Q: What does r2SCAN give for Te_As–Si_As in gallium(III) arsenide (GaAs) (charge 0, atom: Te with 4 Ga at 2.66 to 2.71 Å, part of the defect)?
A: The QTAIM atomic charge of Te in the ground state is -0.49 e.

Task: estimate the r2SCAN result for Vac_Te–P_Te in cadmium(II) telluride (CdTe) (charge +1, atom: Te with 4 Cd at 2.76 to 2.88 Å, 4.7 Å from the defect).
Answer: QTAIM atomic charge of Te in the ground state -0.59 e and Te Bader charge variation ΔQ with respect to the perfect lattice 0.01 e